Crystal	Case	Functional	Remark	Tungsten 4f7/2 electron binding energy below the Fermi level after calibration against a single experimental peak [eV]	ΔBE(W 4f7/2) vs. the substrate peak [eV]
bare W(110)	surface W atom (bonded to H and 10 W; level with the adsorbate-free surface's top heavy atom; one of 2 alike) beside reacted HBr (split into Br (on W) and H (on W)), coverage 0.88 per nm²	PBEsol ΔSCF on r²SCAN+rVV10 geometries	its lab check passed, but had no case like this; other products may be lower	31.21	-0.18